Computed values

wurtzite gallium mononitride, F–Ge complex (FN–GeGa), M_tot = 0 μ_B at q = +3, M_tot = 1 μ_B at q = +2; DD-r2SCAN (remark: one charge is never the lowest (negative U); the pair isn't bound at some charges; such values missed their lab check); vertical photoionization energy (electron release from charge +2) 3.48 eV; vertical emission energy if radiative (hole capture at charge +2) 0.21 eV